- amorphous InGaZnO4 (cooled at 270 K/ps), O atom (neighbours Ga at 1.86 Å (which has 4 O), Zn at 1.95 Å (4 O), Zn at 2.06 Å (4 O), Ga at 2.20 Å (4 O); 2.41 Å from the defect) at interstitial H (charge -1; as H on metal; nearest metals Ga at 1.6 Å, Zn at 2.3 Å, Zn at 2.5 Å, In at 3.1 Å and Ga at 3.1 Å): LAK on r²SCAN geometries (remark: such values missed their lab check; a learned potential made the glass; usually not the lowest form at this charge) ¹⁷O QCC (C_Q) -3.70 MHz, EFG asymmetry parameter η 0.50